- HgPt, film, in (110) orientation,, roughly 8 Å in thickness, outermost Hg sites occupied by Cd: WC work function 4.61 eV
- Ti2Ru3IrAl2 (space group P4/mmm), neutral Ti vacancy, 32-atom cell: r2SCAN meta-GGA density of states within about 0.4 eV of the Fermi level 0.506 states/eV per atom
- SnAu2Ba (space group R-3m), Cd_Au, sublattice concentration 1/16: r2SCAN meta-GGA density of states within about 0.4 eV of the Fermi level 0.406 states/eV per atom
- WPd4 (space group I4/m), (001) surface, 7.6 Å film: HSE06 hybrid DFT work function 4.84 eV
- Pd2Te3 (space group P-3m1), (10-10)-oriented surface, 10.6 Å slab: DFT (PBEsol) work function 4.75 eV
- Al3Cu7 (space group C2/m), (100)-oriented surface, 6.4 Å slab: EAM (force field) surface energy 1.45 J/m2
- Al7Rh2Ru5 (space group P2/m), Fe_Rh, sublattice concentration 1/4: DFT (PBEsol) density of states within about 0.4 eV of the Fermi level 0.647 states/eV per atom, spin polarisation near the Fermi level -13.29 %, net spin moment of the cell 2.439 μB, largest spin moment on one atom 2.000 μB
- MnKCl3 (space group P4/mbm): PET-OMat-S (machine-learned potential) (remark: not the ground state) volume 25.4 Å³/atom
- SrNa2O2 (space group P-3m1), Ba_Sr, sublattice concentration 1/6: DFT (PBEsol) substitution energy 0.43 eV
- Pd2Se3 (space group Cmcm), free-standing 2D crystal, layer count 1: r2SCAN+D3(BJ) theoretical smallest direct gap 0.778 eV
- CuScYS2Te2O14 (space group P1): r2SCAN meta-GGA net moment 0.05 μB/atom
- Au5La (space group P6/mmm), Ta_La, sublattice concentration 1/6: SOGGA density of states within about 0.4 eV of the Fermi level 0.519 states/eV per atom
- Al3Co3NbTa (space group P4mm), Ni_Co (next to 4 Al, 4 Co and 4 Ta), sublattice concentration 1/12: r2SCAN meta-GGA substitution energy -0.27 eV
- Pt2Ir3La (space group P6/mmm): TASK density of states within about 0.4 eV of the Fermi level 0.712 states/eV per atom
- MgZnSc4Se8 (space group F-43m): r2SCAN meta-GGA hole mass (harmonic mean over directions) 0.405 m_e, energy of mixing from MgSc2Se4 and ZnSc2Se4 in the Fd-3m structure 1.879 meV/atom
- RuTi2 (space group Cmcm), (010)-oriented surface, 6.6 Å slab: HSE06 hybrid DFT work function 4.21 eV
- Ni2SiO4 spinel: PBEsol+U net moment 0.57 μB/atom
- Sc3Sb2S (space group P-3m1), (11-20)-oriented surface, 5.9 Å slab: DFT (PBEsol) surface energy 1.11 J/m2
- Al3InAs3Sb (space group P3m1), (11-20)-oriented surface, 6.2 Å slab: HSE06 hybrid DFT electron affinity 4.23 eV
- Al2NP (space group Cm): TASK theoretical smallest direct gap 0.920 eV
- SnHgCa (space group P63mc), (10-10)-oriented surface, 16.6 Å slab: BEEF-vdW density of states within about 0.2 eV of the Fermi level 0.363 states/eV per atom
- AlGa3In4As8 (space group Pm), In_Ga⁰ (site 1 of 3), 32-site supercell: DSH theoretical widest gap near the Fermi level 1.006 eV, theoretical gap between filled and empty levels 1.006 eV
- Ca2Co3O8 (space group C2/m), Fe substituting for Co (site 1 of 2), 1 in 6: r2SCAN meta-GGA lattice constant a 10.91 Å, lattice constant b 5.747 Å, lattice constant c 4.863 Å, mean distance from the doped site to its 6 nearest neighbours 1.847 Å, change in volume per atom 0.255 %
- InZn2LaMg (space group I-4m2): rMS-RPBEl density of states within about 0.4 eV of the Fermi level 0.539 states/eV per atom
- PdLi2Br6 (space group P-31m), free-standing 2D crystal, 4L: TASK ionization energy 7.50 eV
- AlCuAg (space group I4mm): EAM (force field) (remark: doubtful: it relaxed to a cell whose proportions differ from the given one's by over 8%) volume 15.7 Å³/atom
- Fe2V3 (space group P4/mmm), (101)-oriented surface, 11.2 Å slab: r2SCAN meta-GGA (remark: doubtful) mean distance to the nearest neighbour 2.494 Å, distance between the film's outermost nuclei 10.79 Å, shortest distance between two atoms 2.382 Å
- Sn4Mg2Sr (space group P-1), V_Sr⁰, supercell size: 28 atoms, reference: pure elements: AM05 (remark: doubtful: it includes the strain energy of another functional's geometry) defect formation energy 2.26 eV
- AgYSe2 (space group P-3m1), (10-10)-oriented surface, 13.9 Å slab: r2SCAN+D3(BJ)-ATM theoretical smallest direct gap 1.285 eV
- Bi2O3 (space group Pbcn), (010) surface, 7.8 Å film: HSE06 hybrid DFT ionization energy 5.51 eV
- PdFeSb4 (space group P21/c), (001)-oriented surface, 6.4 Å slab: PBEsol+DMFT theoretical band gap 0.00 eV
- PdBaSi3 (space group I4mm), Bi_Si (5-fold site), sublattice concentration 1/15: DFT (PBEsol) density of states within about 0.4 eV of the Fermi level 0.328 states/eV per atom